First-principles data

DFT-r2SCAN run on UPt2In [Fm-3m] (remark: not the ground state) finished: density of states within about 0.2 eV of the Fermi level = 1.273 states/eV per atom, mean Fermi velocity = 3.045 10⁵ m/s, spin polarisation near the Fermi level = 58.84 %, largest spin moment on one atom = 2.161 μB
DFT-r2SCAN run on barium lanthanum oxide (Ba2La2O5) [P4/mmm] finished: calculated band gap = 2.44 eV
r2SCAN+SOC run on niobium aluminum nitride (Nb3AlN) [Cmcm] finished: volume = 14.7 Å³ per atom
DFT-r2SCAN run on intermetallic Pt2NiZn [Pmmm], spins ferromagnetic finished: net moment = 0.32 μB per atom
rVV10 run on SbSeCl [Cm] finished: calculated band gap = 0.93 eV
r2SCAN+rVV10 run on PoSe2 [R-3m] finished: mean electron mass = 0.11 electron masses
DFT-HSE06 run on Ta [Fd-3m] finished: density of states within about 0.2 eV of the Fermi level = 0.674 states/eV per atom
optB86b-vdW run on URhGa5 [P4/mmm], +0.8% uniaxial strain along [100] finished: density of states within about 0.2 eV of the Fermi level = 0.628 states/eV per atom
PBEsol+SOC run on silver manganese vanadium selenide (Ag3Mn3VSe8) [R-3m] finished: density of states within about 0.4 eV of the Fermi level = 0.498 states/eV per atom, largest spin moment on one atom = 3.605 μB, largest orbital moment on one atom, in size = 0.051 μB
M06-SX run on D022 tantalum trialuminide [I4/mmm] finished: density of states within about 0.2 eV of the Fermi level = 0.082 states/eV per atom
DFT-PBEsol run on Sc2MgGeO6 [P-6m2] finished: volume = 11.1 Å³ per atom
DFT-PBEsol run on Nb3WSi2C6 [P3m1] finished: volume = 12.5 Å³ per atom